First-principles data

Q: What does DFT (PBEsol) give for SrInFeF6 in P3m1 (fixed BaInFeF6 cell)?
A: The largest spin moment on one atom is 3.986 μB.

Task: estimate the r2SCAN+D3(BJ) result for CuSiO3 in Pmma ((001) in-plane biaxial strain of +1%, no out-of-plane cell relaxation) (remark: not the ground state).
Answer: largest spin moment on one atom 0.723 μB, energy relative to the unstrained cell 1.622 meV/atom and mean in-plane stress, positive in tension 2.261 GPa

Q: What does PBEsol+SOC give for SrCuO6I in P312 (-0.75% uniaxial strain along [1-100])?
A: The largest spin moment on one atom is 0.876 μB and the largest orbital moment on one atom, in size is 0.074 μB.

Q: What does LAK give for alpha-FeF3 (remark: not the ground state)?
A: The largest spin moment on one atom is 4.370 μB.
Experiment gives FeF3 (R-3c) an ordered moment of 4.45 μB (rhombohedral, for Fe, neutron diffraction).

Q: What does SCAN+rVV10 give for NiO in Cmcm?
A: The largest spin moment on one atom is 1.599 μB.
Measurements on NiO (phase not stated) find an ordered moment of 1.9 μB (for Ni, antiferromagnetic ordered phase).

Q: What does DFT-LDA give for Cs3CuF6 in P-1 (under 4 GPa pressure)?
A: The largest spin moment on one atom is 1.050 μB.

Q: What does HISS give for Na2FeBr4 in Cmmm?
A: The largest spin moment on one atom is 3.744 μB.

Task: estimate the r2SCAN+SOC result for Ba2LaFeO6 in Fm-3m (remark: not the ground state).
Answer: largest spin moment on one atom 2.629 μB and largest orbital moment on one atom, in size 0.003 μB

Task: estimate the EV93 result for Sr2LaFeO6 in Fm-3m (remark: not the ground state).
Answer: largest spin moment on one atom 2.495 μB

Q: What does hybrid DFT (HSE06) give for orthorhombic CuGeO3 in Pmma (remark: not the ground state)?
A: The largest spin moment on one atom is 0.775 μB.

Q: What does mBEEF give for PdNiF6 in R-3?
A: The largest spin moment on one atom is 1.698 μB.

Q: What does HSE06+D3(BJ) give for α-oxygen (O) (under 4.5 GPa pressure)?
A: The largest spin moment on one atom is 0.830 μB.

Task: estimate the r2SCANh result for CrTiSi3C5 in P3m1 ((0001) in-plane biaxial strain of +1%, no out-of-plane cell relaxation).
Answer: largest spin moment on one atom 2.086 μB, energy relative to the unstrained cell 3.509 meV/atom and mean in-plane stress, positive in tension 4.994 GPa

Q: What does PBEsol+SOC give for CsVI3 in P63/mmc (remark: not the ground state)?
A: The largest spin moment on one atom is 2.617 μB and the largest orbital moment on one atom, in size is 0.031 μB.
In experiments on CsVI3 (P63/mmc), the ordered moment is 1.6 μB (CsNiCl3 type, for V, extrapolated to 0 K).

Task: estimate the PBEsol+SOC result for Cs2AlVTe4 in C2.
Answer: largest spin moment on one atom 1.937 μB and largest orbital moment on one atom, in size 0.005 μB

Task: estimate the hybrid DFT (HSE06) result for GdBr2I in Cmcm.
Answer: largest spin moment on one atom 6.876 μB

Q: What does MS0 give for Ba3Mn2O8 in R-3m?
A: The largest spin moment on one atom is 1.558 μB.

Q: What does hybrid DFT (HSE06) give for FeGeO3 in Pmma?
A: The largest spin moment on one atom is 3.556 μB.

Task: estimate the HISS result for NiC2N2SeS in Cm (+1.5% uniaxial deformation along [010]).
Answer: largest spin moment on one atom 1.627 μB

Q: What does HISS give for Rb2MnI4 in I4/mmm?
A: The largest spin moment on one atom is 4.713 μB.

Task: estimate the PBEsol+SOC result for ErOF in P4/nmm.
Answer: largest spin moment on one atom 2.725 μB and largest orbital moment on one atom, in size 3.132 μB

Q: What does TASK give for M'-GdTaO4 (-2% equibiaxial strain in (001))?
A: The largest spin moment on one atom is 6.745 μB.

Q: What does DFT (PBEsol) give for Eu2FeH6 in Fm-3m?
A: The largest spin moment on one atom is 6.553 μB.

Q: What does HSE06+D3(BJ) give for OsHBr6 in C2/m (under 4 GPa pressure)?
A: The largest spin moment on one atom is 1.905 μB.

Task: estimate the LC-ωPBE result for Cu2MnSiSe4 in I-42m (fixed Cu2CdSiSe4 cell).
Answer: largest spin moment on one atom 4.573 μB

Task: estimate the r2SCANh result for MnTe in Cmc21.
Answer: largest spin moment on one atom 4.581 μB
Experiment gives MnTe (NiAs type, P63/mmc) an ordered moment of 5 μB (for Mn).

Q: What does PBEsol+SOC give for YFeB2O6 in R-3 (remark: not the ground state)?
A: The largest spin moment on one atom is 4.055 μB and the largest orbital moment on one atom, in size is 0.018 μB.

Q: What does DFT (PBEsol) give for NaLi2MoF6 in R-3 (-3% uniaxial deformation along [0001])?
A: The largest spin moment on one atom is 1.910 μB, the energy relative to the unstrained cell is 2.302 meV/atom and the uniaxial stress, positive in tension is -1.918 GPa.